Simulation summary

tetragonal Ca2MnO4 (110) (I41/acd), outermost layer O, subsurface Ca4Mn2O6
functional: r2SCAN+U
outer atoms move out from slab middle (O): 0.03 Å

tetragonal Ag2MgSnS4 (P-42m), H_{i}
functional: HSE06 hybrid DFT
remark: further charges may be stable
transition level above valence band (+1/0): 1.55 eV
transition level below conduction band (+1/0): 0.04 eV

V2O5 (Cc), interstitial H
functional: r2SCAN with HSE06 band edges
remark: further charges may be stable
unpaired electrons (charge +1): 0.00
unpaired electrons (charge 0): 1

powellite (CaMoO4), H_{i}
functional: r2SCAN with HSE06 band edges
emission width at 300 K (hole capture at charge 0): 0.66 eV

orthorhombic CuMgVO4 (Cmcm), Mg_{Cu}, defect formation energy minimized over growth conditions
functional: r2SCAN with HSE06 band edges
remark: further charges may be stable
formation energy with Fermi level in mid gap: 1.08 eV

orthorhombic Ca3MgO4 (001) (Pmmm), outermost layer half a layer of CaO, subsurface Ca, from the bulk band edges
functional: r2SCAN meta-GGA
electron affinity: -0.2 eV

monoclinic Li4InAsO6 (C2), Vac_{Li}, Wyckoff position 2a (0, 0.29, 0)
functional: r2SCAN with HSE06 band edges
remark: further charges may be stable
emission width at 300 K (electron capture at charge 0): 0.80 eV

monoclinic ordered Ga0.75Al0.25N (Pm), N_{i}
functional: HSE06 hybrid DFT
transition level above valence band (+2/+1): 0.13 eV
transition level below conduction band (+2/+1): 3.59 eV
transition level above valence band (+1/0): 2.03 eV
transition level below conduction band (+1/0): 1.68 eV
transition level above valence band (0/-1): 2.41 eV
transition level below conduction band (0/-1): 1.30 eV

rhombohedral Sc4Ni2IrCu (11-20) (R-3m), outermost layer Sc4Ni2IrCu, subsurface Sc4Ni2IrCu
functional: r2SCAN meta-GGA
work function: 3.6 eV

Sr4Ti4O11 (Amm2)
functional: r2SCAN+U
calculated band gap: 0.0 eV

tetragonal PrAuSb2 (112) (P4/nmm), outermost layer Sb, subsurface Pr2Au2Sb2
functional: r2SCAN+rVV10
tensile surface stress averaged over directions: 1.4 N/m

tetragonal CsRb2CdH5 (I4/mcm), Cd_{i}
functional: r2SCAN with HSE06 band edges
remark: further charges may be stable
zero phonon line (hole capture at charge -2): 3.19 eV
relaxation energy (hole capture at charge -2): 1.06 eV
emission peak if radiative (hole capture at charge -2): 2.12 eV
emission width at 300 K (hole capture at charge -2): 0.64 eV